Q: What does PBEsol give for In substituting for Si (site 3 of 4) in Ir1 Pd1 Pt2 Si4 (Pm, monoclinic) (1 in 16)?
A: The cell parameter a is 5.511 angstrom, the b-axis length is 3.559 angstrom, the c lattice constant is 6.043 angstrom, the mean dopant–neighbour distance over the 8 closest atoms is 2.714 angstrom and the change in average atomic volume is 1.710 %.